First-principles data

compound  case  functional  remark  result
amorphous Al2O3 with 7.2 OH per nm²  reaction AlMe3 → AlMe2* + Me* (AlMe3 = trimethylaluminium) at a full inhibitor layer of aniline (bound by aniline + OH* → C6H6N* + H2O; 4.5 per nm²), less one molecule per cell,, 1.11 nm² cell  r²SCAN+rVV10  one patch of a glass that a learned potential made; the slab has a lower form  Bader charge of the reacting O atom at the transition state -1.74 e; Bader charge of the reacting C atom at the transition state -0.82 e
α-cristobalite SiO2(101) with 4.9 Q3 silanols (single Si-OH) per nm²  reaction O-H* + SiMe3(OMe) → O-SiMe2(OMe)* + CH4 (first ligand exchange), surface supercell of 1.63 nm²  r²SCAN+rVV10  -  Bader charge of the reacting O atom at the transition state -1.57 e; Bader charge of the reacting H atom at the transition state 0.45 e; Bader charge of the reacting Si atom at the transition state 3.06 e; Bader charge of the reacting C atom at the transition state -0.65 e
amorphous HfO2 with 6.7 OH per 100 Å² of surface  reaction O-H* + Hf(NMe2)4 → O-Hf(NMe2)3* + HNMe2 (Hf(NMe2)4 = tetrakis(dimethylamido)hafnium) at a full inhibitor layer of 1,3-dimethylimidazol-2-ylidene (bound by IMe + H* → C5H9N2*; 0.8 per nm²), supercell area of 1.19 nm²  r²SCAN+rVV10  one patch of a glass that a learned potential made  Bader charge of the reacting O atom at the transition state -1.36 e; Bader charge of the reacting H atom at the transition state 0.57 e; Bader charge of the reacting Hf atom at the transition state 2.53 e; Bader charge of the reacting N atom at the transition state -1.23 e